crystal; case; functional; remark; theoretical band gap Eg (counting any defect levels) [eV]
Zn/Nb co-doped zinc-blende GaN (16.7% Zn and 8.33% Nb, as fractions of cation sites); fully relaxed Ga36Zn8Nb4N48 supercell, one special quasi-random structure; HSE06 on r2SCAN+rVV10 geometries; this method missed its lab check; 1.53